Calculated properties

| Formula | Symmetry | Theory | Atomic volume [Å³ per atom] |
|---|---|---|---|
| ordered Zr0.5Hf0.5C | P4/mmm, no. 123 | PET-OMAD-S (machine-learned potential) | 12.5 |